First-principles data

When KRbSe2O8F2 (space group P1) (-2% biaxial strain in the (010) plane) is calculated with DFT-r2SCAN, the maximum first-shell Rb–neighbour separation r_max is 3.121 Å and the εzz (z normal to the (010) plane) is 1.879 %.